DFT results

- a 6-atom Pd cluster on bare RuO2(110), lowest heaped or upright form: DFT-PBEsol (remark: the slab's magnetism may be an artefact) shortest Pd-Pd distance in the cluster 2.56 Å, shortest bond length to surface O 2.02 Å, Bader net charge on the supported cluster (positive = electron-deficient) 1.09 e, Σm_Hirshfeld over the cluster atoms (spin only) 0.0 Bohr magnetons, metal–support adhesion energy of the whole cluster, with the free cluster held in its adsorbed shape (positive if bound) 8.70 eV
- Pd cluster with 3 atoms on θ-TaN(0001), the next N sites being fully occupied by NH, lowest heaped or upright form: DFT-PBEsol (remark: an idealized termination) shortest Pd-Pd distance in the cluster 2.46 Å, shortest bond length to surface H 2.11 Å, Bader net charge on the supported cluster (positive = electron-deficient) -0.19 e, Σm_Hirshfeld over the cluster atoms (spin only) 0.0 Bohr magnetons, metal–support adhesion energy of the whole cluster, with the free cluster held in its adsorbed shape (positive if bound) 1.77 eV
- a 5-atom Pd cluster on hydroxylated monoclinic HfO2(-111), with 2.3 terminal OH and 2.3 bridging OH per nm², lowest heaped or upright form: r2SCAN+rVV10 shortest Pd-Pd distance in the cluster 2.52 Å, shortest bond length to surface O 2.08 Å, Bader net charge on the supported cluster (positive = electron-deficient) 0.02 e, Σm_Hirshfeld over the cluster atoms (spin only) 2.0 Bohr magnetons, metal–support adhesion energy of the whole cluster, with the free cluster held in its adsorbed shape (positive if bound) 5.10 eV